Relaxed structures from a DFT study of Zr on Ta's site at the ⟨100⟩ edge dislocation in Ta (Im-3m)

They can include metastable forms and reference structures, such as a clean host or a free molecule. Learned potentials proposed many of the starting structures, and made any amorphous part.

The defect in the dipole's cell (Ta407Zr), relaxed in PBEsol with the first 202 atoms held:
408
Lattice="28.0768 0 0 0.112 27.8346 2.3206 0 0 9.2825" pbc="T T T"
Ta 1.74 1.215 2.318
Ta 12.309 1.242 2.318
Ta 5.327 1.472 2.318
Ta 8.729 1.502 2.318
Ta 14.313 3.249 2.318
Ta 27.883 3.274 2.318
Ta 3.347 3.497 2.319
Ta 10.697 3.538 2.317
Ta 7.019 3.828 2.317
Ta 16.106 5.436 2.319
Ta 19.435 5.353 2.319
Ta 22.764 5.365 2.319
Ta 26.097 5.458 2.318
Ta 1.37 5.593 2.318
Ta 12.763 5.572 2.317
Ta 4.778 5.749 2.321
Ta 9.258 5.774 2.313
Ta 17.836 7.697 2.318
Ta 21.106 7.659 2.319
Ta 24.381 7.711 2.319
Ta 14.589 7.81 2.318
Ta 27.636 7.831 2.318
Ta 2.739 8.019 2.319
Ta 11.427 8.005 2.315
Ta 5.71 8.284 2.317
Ta 8.484 8.375 2.315
Ta 19.503 10.005 2.319
Ta 22.727 10.01 2.32
Ta 16.317 10.117 2.317
Ta 25.921 10.127 2.32
Ta 0.963 10.323 2.319
Ta 13.211 10.316 2.317
Ta 4.005 10.595 2.318
Ta 10.188 10.617 2.316
Ta 7.082 10.804 2.316
Ta 2.404 12.882 2.318
Ta 11.787 12.89 2.317
Ta 5.515 13.109 2.318
Ta 8.672 13.114 2.316
Ta 3.933 15.4 2.317
Ta 10.266 15.406 2.318
Ta 7.101 15.495 2.317
Ta 5.497 17.825 2.317
Ta 8.721 17.83 2.318
Ta 7.118 20.176 2.318
Ta 5.461 22.47 2.318
Ta 8.789 22.482 2.318
Ta 7.131 24.783 2.318
Ta 5.442 27.041 2.318
Ta 8.841 27.06 2.318
Ta 3.553 1.359 4.638
Ta 10.469 1.425 4.638
Ta 7.043 1.525 4.638
Ta 1.551 3.376 4.639
Ta 12.562 3.352 4.638
Ta 5.207 3.688 4.639
Ta 8.789 3.801 4.638
Ta 21.1 5.344 4.639
Ta 17.769 5.387 4.64
Ta 24.431 5.407 4.639
Ta 14.436 5.5 4.639
Ta 27.765 5.52 4.638
Ta 11.097 5.629 4.637
Ta 3.053 5.663 4.64
Ta 6.778 5.936 4.645
Ta 16.206 7.748 4.639
Ta 19.47 7.666 4.639
Ta 22.744 7.674 4.64
Ta 26.014 7.767 4.639
Ta 1.161 7.909 4.639
Ta 12.992 7.902 4.637
Ta 4.266 8.111 4.638
Ta 9.918 8.076 4.635
Ta 7.119 8.6 4.637
Ta 17.903 10.046 4.639
Ta 21.115 9.994 4.641
Ta 24.33 10.056 4.641
Ta 14.75 10.207 4.638
Ta 27.495 10.216 4.64
Ta 2.487 10.444 4.639
Ta 11.692 10.442 4.636
Ta 5.509 10.768 4.638
Ta 8.679 10.779 4.637
Ta 0.867 12.76 4.639
Ta 13.315 12.758 4.638
Ta 3.943 13.016 4.638
Ta 10.246 13.026 4.637
Ta 7.096 13.143 4.637
Ta 5.514 15.464 4.637
Ta 8.687 15.472 4.638
Ta 3.894 17.779 4.637
Ta 7.109 17.841 4.638
Ta 10.322 17.789 4.639
Ta 5.48 20.161 4.638
Ta 8.754 20.169 4.639
Ta 7.124 22.491 4.639
Ta 5.441 24.76 4.639
Ta 8.823 24.775 4.639
Ta 3.726 26.98 4.638
Ta 10.546 27.007 4.639
Ta 7.143 27.07 4.639
Ta 1.74 1.215 6.959
Ta 12.309 1.242 6.959
Ta 5.327 1.472 6.959
Ta 8.729 1.501 6.959
Ta 14.313 3.249 6.96
Ta 27.883 3.274 6.959
Ta 3.347 3.497 6.96
Ta 10.697 3.538 6.958
Ta 7.019 3.828 6.959
Ta 16.106 5.436 6.96
Ta 19.435 5.353 6.96
Ta 22.764 5.365 6.96
Ta 26.097 5.458 6.959
Ta 1.37 5.593 6.959
Ta 12.763 5.572 6.958
Ta 4.778 5.749 6.962
Ta 9.258 5.774 6.954
Ta 17.836 7.697 6.96
Ta 21.106 7.659 6.961
Ta 24.381 7.711 6.96
Ta 14.589 7.81 6.959
Ta 27.636 7.831 6.959
Ta 2.739 8.019 6.96
Ta 11.427 8.005 6.956
Ta 5.71 8.284 6.958
Ta 8.484 8.375 6.956
Ta 19.503 10.005 6.96
Ta 22.727 10.01 6.962
Ta 16.317 10.117 6.959
Ta 25.921 10.127 6.961
Ta 0.963 10.323 6.96
Ta 13.211 10.316 6.958
Ta 4.005 10.595 6.959
Ta 10.188 10.617 6.957
Ta 7.082 10.804 6.958
Ta 2.404 12.882 6.959
Ta 11.787 12.89 6.958
Ta 5.515 13.109 6.959
Ta 8.672 13.114 6.957
Ta 3.933 15.4 6.958
Ta 10.266 15.406 6.959
Ta 7.101 15.495 6.958
Ta 5.497 17.825 6.958
Ta 8.721 17.83 6.959
Ta 7.118 20.176 6.959
Ta 5.461 22.47 6.96
Ta 8.789 22.482 6.959
Ta 7.131 24.783 6.959
Ta 5.442 27.041 6.959
Ta 8.841 27.06 6.96
Ta 3.553 1.359 9.279
Ta 10.469 1.425 9.279
Ta 7.043 1.525 9.279
Ta 1.551 3.376 9.28
Ta 12.562 3.352 9.279
Ta 5.206 3.688 9.28
Ta 8.789 3.801 9.279
Ta 21.1 5.343 9.28
Ta 17.769 5.387 9.281
Ta 24.431 5.407 9.279
Ta 14.436 5.5 9.28
Ta 27.765 5.52 9.279
Ta 11.097 5.629 9.277
Ta 3.053 5.663 9.281
Ta 6.778 5.936 9.285
Ta 16.206 7.748 9.28
Ta 19.47 7.666 9.28
Ta 22.744 7.674 9.281
Ta 26.014 7.767 9.28
Ta 1.161 7.909 9.28
Ta 12.992 7.902 9.277
Ta 4.266 8.111 9.279
Ta 9.918 8.076 9.276
Ta 7.119 8.6 9.277
Ta 17.903 10.046 9.279
Ta 21.115 9.994 9.281
Ta 24.33 10.056 9.282
Ta 14.75 10.207 9.279
Ta 27.495 10.216 9.28
Ta 2.487 10.444 9.28
Ta 11.692 10.442 9.277
Ta 5.509 10.768 9.279
Ta 8.679 10.779 9.277
Ta 0.867 12.76 9.28
Ta 13.315 12.758 9.279
Ta 3.943 13.016 9.279
Ta 10.246 13.026 9.278
Ta 7.096 13.143 9.278
Ta 5.514 15.464 9.278
Ta 8.687 15.472 9.279
Ta 3.894 17.779 9.278
Ta 7.109 17.841 9.278
Ta 10.322 17.789 9.28
Ta 5.48 20.161 9.279
Ta 8.754 20.169 9.28
Ta 7.125 22.491 9.279
Ta 5.441 24.76 9.28
Ta 8.823 24.775 9.28
Ta 3.726 26.98 9.279
Ta 10.546 27.007 9.279
Ta 7.143 27.07 9.279
Ta 19.386 0.782 2.318
Ta 22.784 0.797 2.319
Ta 15.945 0.921 2.319
Ta 26.238 0.951 2.319
Ta 17.715 3.103 2.318
Ta 21.094 3.056 2.319
Ta 24.469 3.122 2.318
Ta 21.123 12.337 2.321
Ta 17.957 12.426 2.32
Ta 24.293 12.433 2.321
Ta 14.851 12.636 2.318
Ta 27.405 12.64 2.319
Ta 19.552 14.715 2.322
Ta 22.711 14.72 2.322
Ta 16.438 14.942 2.32
Ta 25.824 14.95 2.321
Ta 0.822 15.193 2.318
Ta 13.372 15.197 2.318
Ta 21.142 17.023 2.327
Ta 18.037 17.213 2.321
Ta 24.225 17.232 2.324
Ta 15.011 17.515 2.319
Ta 27.264 17.511 2.318
Ta 2.305 17.707 2.318
Ta 11.906 17.717 2.318
Ta 19.738 19.471 2.305
Ta 22.524 19.536 2.339
Ta 16.793 19.819 2.323
Ta 25.492 19.812 2.32
Ta 0.593 20.003 2.319
Ta 13.633 20.021 2.317
Ta 3.845 20.123 2.318
Ta 10.388 20.138 2.317
Ta 23.458 22.095 2.312
Ta 26.857 22.239 2.323
Ta 15.463 22.258 2.314
Ta 2.129 22.378 2.32
Ta 12.119 22.398 2.316
Ta 21.194 24.026 2.324
Ta 17.504 24.314 2.324
Ta 24.879 24.339 2.314
Ta 0.342 24.56 2.319
Ta 13.915 24.583 2.315
Ta 3.757 24.713 2.319
Ta 10.51 24.733 2.317
Ta 19.489 26.348 2.322
Ta 22.896 26.364 2.314
Ta 15.902 26.605 2.321
Ta 26.485 26.621 2.317
Ta 1.984 26.881 2.318
Ta 12.274 26.919 2.316
Ta 18.928 22.075 2.405
Ta 17.677 0.837 4.638
Ta 21.084 0.771 4.639
Ta 24.498 0.856 4.641
Ta 14.155 1.064 4.639
Ta 28.016 1.079 4.64
Ta 19.402 3.064 4.639
Ta 22.784 3.076 4.64
Ta 16.022 3.168 4.638
Ta 26.165 3.188 4.639
Ta 19.537 12.364 4.64
Ta 22.711 12.37 4.641
Ta 16.394 12.517 4.639
Ta 25.858 12.525 4.64
Ta 21.129 14.692 4.641
Ta 17.979 14.807 4.641
Ta 24.282 14.818 4.64
Ta 14.908 15.072 4.639
Ta 27.36 15.071 4.639
Ta 2.369 15.308 4.638
Ta 11.828 15.315 4.639
Ta 19.545 17.057 4.641
Ta 22.711 17.072 4.64
Ta 16.528 17.385 4.642
Ta 25.744 17.386 4.638
Ta 0.733 17.617 4.638
Ta 13.472 17.624 4.639
Ta 21.084 19.25 4.641
Ta 18.293 19.74 4.643
Ta 23.965 19.725 4.639
Ta 15.222 19.925 4.641
Ta 27.066 19.924 4.639
Ta 2.212 20.069 4.639
Ta 12.016 20.085 4.639
Ta 21.479 21.912 4.634
Ta 17.099 22.201 4.641
Ta 25.169 22.175 4.638
Ta 0.46 22.315 4.64
Ta 13.782 22.332 4.639
Ta 3.794 22.428 4.639
Ta 10.455 22.448 4.638
Ta 19.435 24.059 4.64
Ta 23.024 24.155 4.64
Ta 15.644 24.489 4.64
Ta 26.671 24.461 4.639
Ta 2.06 24.647 4.639
Ta 12.2 24.669 4.639
Ta 21.186 26.324 4.64
Ta 17.741 26.424 4.639
Ta 24.67 26.478 4.639
Ta 0.207 26.756 4.639
Ta 14.055 26.779 4.639
Ta 22.525 19.534 6.942
Ta 18.927 22.075 6.884
Ta 19.386 0.784 6.96
Ta 22.783 0.797 6.96
Ta 15.943 0.924 6.96
Ta 26.238 0.951 6.96
Ta 17.716 3.104 6.959
Ta 21.092 3.054 6.96
Ta 24.471 3.122 6.959
Ta 21.123 12.337 6.96
Ta 17.957 12.426 6.959
Ta 24.293 12.433 6.961
Ta 14.851 12.636 6.959
Ta 27.405 12.64 6.96
Ta 19.552 14.715 6.961
Ta 22.711 14.72 6.958
Ta 16.437 14.942 6.96
Ta 25.824 14.95 6.958
Ta 0.823 15.193 6.959
Ta 13.371 15.196 6.96
Ta 21.142 17.023 6.955
Ta 18.037 17.214 6.961
Ta 24.225 17.232 6.954
Ta 15.011 17.514 6.961
Ta 27.264 17.511 6.959
Ta 2.305 17.707 6.958
Ta 11.906 17.717 6.961
Ta 19.738 19.471 6.981
Ta 16.793 19.819 6.962
Ta 25.491 19.812 6.958
Ta 0.593 20.003 6.96
Ta 13.633 20.021 6.962
Ta 3.845 20.124 6.959
Ta 10.388 20.138 6.96
Ta 23.457 22.095 6.962
Ta 26.856 22.239 6.956
Ta 15.463 22.257 6.966
Ta 2.129 22.378 6.96
Ta 12.119 22.398 6.96
Ta 21.193 24.026 6.956
Ta 17.504 24.314 6.955
Ta 24.879 24.339 6.964
Ta 0.341 24.56 6.959
Ta 13.914 24.583 6.963
Ta 3.757 24.713 6.959
Ta 10.51 24.733 6.96
Ta 19.49 26.348 6.957
Ta 22.896 26.364 6.965
Ta 15.902 26.605 6.958
Ta 26.484 26.621 6.961
Ta 1.984 26.881 6.959
Ta 12.274 26.919 6.961
Ta 17.677 0.838 9.282
Ta 21.084 0.771 9.281
Ta 24.497 0.857 9.28
Ta 14.155 1.064 9.28
Ta 28.016 1.079 9.28
Ta 19.402 3.064 9.28
Ta 22.784 3.076 9.279
Ta 16.021 3.168 9.281
Ta 26.165 3.188 9.28
Ta 19.536 12.36 9.281
Ta 22.712 12.364 9.282
Ta 16.394 12.517 9.28
Ta 25.861 12.522 9.281
Ta 21.131 14.675 9.282
Ta 17.976 14.801 9.282
Ta 24.288 14.806 9.281
Ta 14.908 15.074 9.28
Ta 27.359 15.076 9.281
Ta 2.368 15.308 9.279
Ta 11.828 15.314 9.28
Ta 19.547 17.03 9.282
Ta 22.733 17.031 9.281
Ta 16.529 17.385 9.283
Ta 25.74 17.39 9.28
Ta 0.732 17.618 9.28
Ta 13.472 17.625 9.281
Ta 21.154 19.135 9.283
Ta 18.309 19.722 9.283
Ta 23.971 19.725 9.281
Ta 15.237 19.935 9.282
Ta 27.069 19.922 9.28
Ta 2.212 20.068 9.28
Ta 12.02 20.086 9.28
Zr 21.16 21.816 9.279
Ta 17.168 22.189 9.283
Ta 25.193 22.172 9.279
Ta 0.465 22.314 9.281
Ta 13.792 22.335 9.28
Ta 3.793 22.427 9.281
Ta 10.456 22.448 9.279
Ta 19.357 24.107 9.281
Ta 23.003 24.13 9.28
Ta 15.684 24.47 9.281
Ta 26.681 24.463 9.28
Ta 2.062 24.646 9.28
Ta 12.203 24.669 9.28
Ta 21.184 26.307 9.281
Ta 17.73 26.445 9.281
Ta 24.666 26.468 9.281
Ta 0.21 26.756 9.28
Ta 14.066 26.773 9.28

The defect in the dipole's cell (Ta407Zr), relaxed in PBEsol with the first 202 atoms held:
408
Lattice="28.0768 0 0 0.112 27.8346 2.3206 0 0 9.2825" pbc="T T T"
Ta 1.74 1.215 2.318
Ta 5.327 1.472 2.318
Ta 8.729 1.502 2.318
Ta 27.883 3.274 2.318
Ta 3.347 3.497 2.319
Ta 10.697 3.538 2.317
Ta 7.019 3.828 2.317
Ta 16.106 5.436 2.319
Ta 19.435 5.353 2.319
Ta 22.764 5.365 2.319
Ta 26.097 5.458 2.318
Ta 1.37 5.593 2.318
Ta 12.763 5.572 2.317
Ta 4.778 5.749 2.321
Ta 9.258 5.774 2.313
Ta 17.836 7.697 2.318
Ta 21.106 7.659 2.319
Ta 24.381 7.711 2.319
Ta 14.589 7.81 2.318
Ta 27.636 7.831 2.318
Ta 2.739 8.019 2.319
Ta 11.427 8.005 2.315
Ta 5.71 8.284 2.317
Ta 8.484 8.375 2.315
Ta 19.503 10.005 2.319
Ta 22.727 10.01 2.32
Ta 16.317 10.117 2.317
Ta 25.921 10.127 2.32
Ta 0.963 10.323 2.319
Ta 13.211 10.316 2.317
Ta 4.005 10.595 2.318
Ta 10.188 10.617 2.316
Ta 7.082 10.804 2.316
Ta 27.404 12.641 2.318
Ta 2.404 12.882 2.318
Ta 11.787 12.89 2.317
Ta 5.515 13.109 2.318
Ta 8.672 13.114 2.316
Ta 0.821 15.194 2.319
Ta 3.933 15.4 2.317
Ta 7.101 15.495 2.317
Ta 2.303 17.708 2.317
Ta 5.497 17.825 2.317
Ta 8.721 17.83 2.318
Ta 3.844 20.124 2.318
Ta 7.118 20.176 2.318
Ta 5.461 22.47 2.318
Ta 3.756 24.713 2.319
Ta 7.131 24.783 2.318
Ta 1.984 26.882 2.318
Ta 5.442 27.041 2.318
Ta 8.841 27.06 2.318
Ta 3.553 1.359 4.638
Ta 10.469 1.425 4.638
Ta 7.043 1.525 4.638
Ta 26.164 3.188 4.639
Ta 1.551 3.376 4.639
Ta 12.562 3.352 4.638
Ta 5.207 3.688 4.639
Ta 8.789 3.801 4.638
Ta 21.1 5.344 4.639
Ta 17.769 5.387 4.64
Ta 24.431 5.407 4.639
Ta 14.436 5.5 4.639
Ta 27.765 5.52 4.638
Ta 11.097 5.629 4.637
Ta 3.053 5.663 4.64
Ta 6.778 5.936 4.645
Ta 16.206 7.748 4.639
Ta 19.47 7.666 4.639
Ta 22.744 7.674 4.64
Ta 26.014 7.767 4.639
Ta 1.161 7.909 4.639
Ta 12.992 7.902 4.637
Ta 4.266 8.111 4.638
Ta 9.918 8.076 4.635
Ta 7.119 8.6 4.637
Ta 17.903 10.046 4.639
Ta 21.115 9.994 4.641
Ta 24.33 10.056 4.641
Ta 14.75 10.207 4.638
Ta 27.495 10.216 4.64
Ta 2.487 10.444 4.639
Ta 11.692 10.442 4.636
Ta 5.509 10.768 4.638
Ta 8.679 10.779 4.637
Ta 0.867 12.76 4.639
Ta 3.943 13.016 4.638
Ta 10.246 13.026 4.637
Ta 7.096 13.143 4.637
Ta 2.367 15.309 4.639
Ta 5.514 15.464 4.637
Ta 8.687 15.472 4.638
Ta 3.894 17.779 4.637
Ta 7.109 17.841 4.638
Ta 5.48 20.161 4.638
Ta 3.793 22.427 4.64
Ta 7.124 22.491 4.639
Ta 5.441 24.76 4.639
Ta 3.726 26.98 4.638
Ta 7.143 27.07 4.639
Ta 1.74 1.215 6.959
Ta 5.327 1.472 6.959
Ta 8.729 1.501 6.959
Ta 27.883 3.274 6.959
Ta 3.347 3.497 6.96
Ta 10.697 3.538 6.958
Ta 7.019 3.828 6.959
Ta 16.106 5.436 6.96
Ta 19.435 5.353 6.96
Ta 22.764 5.365 6.96
Ta 26.097 5.458 6.959
Ta 1.37 5.593 6.959
Ta 12.763 5.572 6.958
Ta 4.778 5.749 6.962
Ta 9.258 5.774 6.954
Ta 17.836 7.697 6.96
Ta 21.106 7.659 6.961
Ta 24.381 7.711 6.96
Ta 14.589 7.81 6.959
Ta 27.636 7.831 6.959
Ta 2.739 8.019 6.96
Ta 11.427 8.005 6.956
Ta 5.71 8.284 6.958
Ta 8.484 8.375 6.956
Ta 19.503 10.005 6.96
Ta 22.727 10.01 6.962
Ta 16.317 10.117 6.959
Ta 25.921 10.127 6.961
Ta 0.963 10.323 6.96
Ta 13.211 10.316 6.958
Ta 4.005 10.595 6.959
Ta 10.188 10.617 6.957
Ta 7.082 10.804 6.958
Ta 27.404 12.641 6.96
Ta 2.404 12.882 6.959
Ta 11.787 12.89 6.958
Ta 5.515 13.109 6.959
Ta 8.672 13.114 6.957
Ta 0.821 15.194 6.96
Ta 3.933 15.4 6.958
Ta 7.101 15.495 6.958
Ta 2.303 17.708 6.959
Ta 5.497 17.825 6.958
Ta 8.721 17.83 6.959
Ta 3.844 20.124 6.959
Ta 7.118 20.176 6.959
Ta 5.461 22.47 6.96
Ta 3.756 24.713 6.96
Ta 7.131 24.783 6.959
Ta 1.984 26.882 6.959
Ta 5.442 27.041 6.959
Ta 8.841 27.06 6.96
Ta 3.553 1.359 9.279
Ta 10.469 1.425 9.279
Ta 7.043 1.525 9.279
Ta 26.164 3.188 9.28
Ta 1.551 3.376 9.28
Ta 12.562 3.352 9.279
Ta 5.206 3.688 9.28
Ta 8.789 3.801 9.279
Ta 21.1 5.343 9.28
Ta 17.769 5.387 9.281
Ta 24.431 5.407 9.279
Ta 14.436 5.5 9.28
Ta 27.765 5.52 9.279
Ta 11.097 5.629 9.277
Ta 3.053 5.663 9.281
Ta 6.778 5.936 9.285
Ta 16.206 7.748 9.28
Ta 19.47 7.666 9.28
Ta 22.744 7.674 9.281
Ta 26.014 7.767 9.28
Ta 1.161 7.909 9.28
Ta 12.992 7.902 9.277
Ta 4.266 8.111 9.279
Ta 9.918 8.076 9.276
Ta 7.119 8.6 9.277
Ta 17.903 10.046 9.279
Ta 21.115 9.994 9.281
Ta 24.33 10.056 9.282
Ta 14.75 10.207 9.279
Ta 27.495 10.216 9.28
Ta 2.487 10.444 9.28
Ta 11.692 10.442 9.277
Ta 5.509 10.768 9.279
Ta 8.679 10.779 9.277
Ta 0.867 12.76 9.28
Ta 3.943 13.016 9.279
Ta 10.246 13.026 9.278
Ta 7.096 13.143 9.278
Ta 2.367 15.309 9.279
Ta 5.514 15.464 9.278
Ta 8.687 15.472 9.279
Ta 3.894 17.779 9.278
Ta 7.109 17.841 9.278
Ta 5.48 20.161 9.279
Ta 3.793 22.427 9.28
Ta 7.125 22.491 9.279
Ta 5.441 24.76 9.28
Ta 3.726 26.98 9.279
Ta 7.143 27.07 9.279
Ta 19.378 0.78 2.317
Ta 22.783 0.808 2.32
Ta 15.951 0.91 2.316
Ta 26.252 0.966 2.319
Ta 12.318 1.236 2.317
Ta 17.71 3.1 2.316
Ta 21.091 3.056 2.319
Ta 24.467 3.126 2.318
Ta 14.31 3.247 2.317
Ta 21.128 12.339 2.32
Ta 17.96 12.411 2.319
Ta 24.293 12.441 2.32
Ta 14.842 12.622 2.318
Ta 19.552 14.687 2.32
Ta 22.714 14.736 2.319
Ta 16.413 14.894 2.32
Ta 25.813 14.964 2.319
Ta 13.366 15.2 2.319
Ta 10.262 15.405 2.318
Ta 21.143 16.989 2.32
Ta 17.964 17.093 2.319
Ta 24.196 17.271 2.318
Ta 14.99 17.512 2.319
Ta 27.252 17.511 2.318
Ta 11.897 17.719 2.318
Ta 19.549 19.155 2.321
Ta 22.418 19.591 2.319
Ta 16.755 19.83 2.32
Ta 25.466 19.826 2.319
Ta 0.589 19.998 2.319
Ta 13.624 20.022 2.319
Ta 10.385 20.142 2.318
Zr 19.541 21.828 2.322
Ta 23.412 22.096 2.318
Ta 26.856 22.237 2.319
Ta 15.434 22.267 2.32
Ta 2.13 22.373 2.319
Ta 12.113 22.401 2.318
Ta 8.789 22.485 2.317
Ta 21.305 24.081 2.319
Ta 17.647 24.187 2.318
Ta 24.882 24.337 2.318
Ta 0.347 24.559 2.318
Ta 13.908 24.591 2.318
Ta 10.51 24.735 2.318
Ta 19.496 26.316 2.319
Ta 22.921 26.394 2.318
Ta 15.964 26.543 2.319
Ta 26.5 26.63 2.319
Ta 12.274 26.92 2.317
Ta 17.677 0.831 4.639
Ta 21.078 0.774 4.639
Ta 24.502 0.87 4.64
Ta 14.17 1.05 4.639
Ta 28.03 1.089 4.639
Ta 19.398 3.066 4.639
Ta 22.781 3.081 4.639
Ta 16.02 3.164 4.639
Ta 19.541 12.355 4.644
Ta 22.715 12.375 4.642
Ta 16.394 12.51 4.639
Ta 25.856 12.531 4.639
Ta 13.31 12.754 4.64
Ta 21.133 14.692 4.644
Ta 17.979 14.785 4.648
Ta 24.277 14.836 4.64
Ta 14.897 15.065 4.647
Ta 27.354 15.076 4.637
Ta 11.82 15.313 4.639
Ta 22.692 17.105 4.641
Ta 25.724 17.394 4.632
Ta 0.726 17.616 4.637
Ta 13.458 17.625 4.64
Ta 10.316 17.791 4.639
Ta 21.042 19.325 4.609
Ta 23.94 19.717 4.626
Ta 15.217 19.924 4.644
Ta 27.061 19.92 4.632
Ta 2.212 20.064 4.637
Ta 12.013 20.093 4.638
Ta 8.752 20.172 4.638
Ta 17.156 22.209 4.606
Ta 25.185 22.164 4.632
Ta 0.465 22.309 4.636
Ta 13.792 22.336 4.644
Ta 10.454 22.454 4.639
Ta 19.468 24.044 4.64
Ta 23.088 24.202 4.64
Ta 15.695 24.467 4.63
Ta 26.686 24.462 4.634
Ta 2.064 24.645 4.638
Ta 12.208 24.671 4.639
Ta 8.823 24.777 4.639
Ta 17.765 26.4 4.627
Ta 24.705 26.507 4.64
Ta 0.217 26.759 4.635
Ta 14.083 26.764 4.634
Ta 10.549 27.007 4.64
Ta 19.544 17.046 4.655
Ta 16.505 17.36 4.656
Ta 18.239 19.694 4.684
Ta 21.186 26.332 4.653
Ta 21.596 21.954 4.874
Ta 19.378 0.78 6.96
Ta 22.783 0.809 6.96
Ta 15.951 0.91 6.963
Ta 26.252 0.966 6.96
Ta 12.318 1.236 6.96
Ta 17.711 3.1 6.962
Ta 21.091 3.056 6.96
Ta 24.467 3.126 6.959
Ta 14.31 3.247 6.961
Ta 21.129 12.346 6.961
Ta 17.961 12.424 6.96
Ta 24.294 12.439 6.961
Ta 14.849 12.631 6.959
Ta 19.56 14.724 6.961
Ta 22.715 14.739 6.96
Ta 16.432 14.929 6.96
Ta 25.817 14.955 6.96
Ta 13.359 15.189 6.96
Ta 10.261 15.405 6.959
Ta 21.15 17.047 6.96
Ta 18.032 17.205 6.961
Ta 24.212 17.25 6.959
Ta 14.985 17.5 6.961
Ta 27.253 17.51 6.96
Ta 11.895 17.717 6.96
Ta 19.754 19.455 6.961
Ta 22.522 19.582 6.96
Ta 16.761 19.821 6.963
Ta 25.496 19.812 6.96
Ta 0.591 19.996 6.96
Ta 13.626 20.027 6.96
Ta 10.387 20.144 6.959
Ta 18.95 22.058 6.966
Ta 23.566 22.095 6.96
Ta 26.874 22.237 6.96
Ta 15.473 22.271 6.961
Ta 2.128 22.372 6.96
Ta 12.125 22.404 6.959
Ta 8.79 22.485 6.958
Ta 21.22 24.052 6.961
Ta 17.532 24.288 6.96
Ta 24.948 24.377 6.96
Ta 0.351 24.561 6.96
Ta 13.93 24.583 6.959
Ta 10.516 24.736 6.959
Ta 19.476 26.351 6.96
Ta 22.928 26.388 6.96
Ta 15.933 26.582 6.96
Ta 26.515 26.64 6.96
Ta 12.285 26.918 6.958
Ta 21.598 21.951 9.046
Ta 18.241 19.696 9.241
Ta 17.673 0.827 9.281
Ta 21.077 0.772 9.281
Ta 24.504 0.866 9.281
Ta 14.177 1.041 9.281
Ta 28.023 1.085 9.28
Ta 19.401 3.06 9.281
Ta 22.779 3.077 9.28
Ta 16.015 3.165 9.28
Ta 19.541 12.356 9.278
Ta 22.715 12.375 9.282
Ta 16.394 12.51 9.279
Ta 25.856 12.531 9.281
Ta 13.31 12.754 9.278
Ta 21.133 14.692 9.278
Ta 17.978 14.785 9.274
Ta 24.276 14.836 9.28
Ta 14.897 15.065 9.273
Ta 27.354 15.076 9.282
Ta 11.82 15.313 9.28
Ta 19.544 17.046 9.267
Ta 22.691 17.104 9.278
Ta 16.505 17.361 9.265
Ta 25.724 17.395 9.287
Ta 0.726 17.616 9.282
Ta 13.457 17.625 9.279
Ta 10.315 17.791 9.279
Ta 21.041 19.323 9.311
Ta 23.939 19.718 9.293
Ta 15.216 19.923 9.279
Ta 27.061 19.921 9.288
Ta 2.212 20.064 9.281
Ta 12.012 20.093 9.28
Ta 8.752 20.171 9.279
Ta 17.154 22.209 9.319
Ta 25.184 22.164 9.289
Ta 0.465 22.31 9.284
Ta 13.792 22.336 9.275
Ta 10.454 22.454 9.277
Ta 19.468 24.043 9.28
Ta 23.087 24.202 9.28
Ta 15.694 24.468 9.29
Ta 26.687 24.461 9.285
Ta 2.064 24.645 9.281
Ta 12.208 24.671 9.279
Ta 8.823 24.776 9.278
Ta 21.186 26.332 9.267
Ta 17.765 26.4 9.293
Ta 24.706 26.508 9.281
Ta 0.216 26.759 9.283
Ta 14.083 26.764 9.285
Ta 10.549 27.006 9.278
